First-principles data

dissociative electron ionisation of isolated Ir(SiH3)(CO)4 (products: Ir(CO)4, SiH3⁺, 2 e⁻) | PBE0-D3(BJ)//ωB97X-D3(BJ) (remark: not checked against measurements) | thermochemical threshold at 0 K 11.04 eV
Cl⁻ loss from gaseous GeCl2(thf) upon electron attachment to leave GeCl(thf), thf: tetrahydrofuran | ωB97M-V//ωB97X-D3(BJ) (remark: not checked against measurements) | thermochemical threshold at 0 K 0.59 eV